Computed values

Task: estimate the a mean-field microkinetic model on rev-vdW-DF2 (worse than guessing on published processes) result for thermal ALD of PtSi on Si-terminated PtSi(011) (axes b < a < c) from Pt(MeCp)(CH3)3, then Si2Cl6, then H2 (doses: 10 Pa for 2 s then 100 Pa for 10 s then 100 Pa for 10 s, with 5 s purges) (remark: this model missed its lab check; growth from the precursor alone may be false; the model has no sink for the precursor's carbon, so any that stays limits growth; saturation is unsure, as dense layers rebuild the surface; no growth of PtSi, with solid SiC favoured; that may be false, as this functional puts deposition too far uphill).
Answer: net Pt growth per cycle at 100 °C 0.00 atoms/nm² and net Si growth per cycle at 100 °C 0.00 atoms/nm²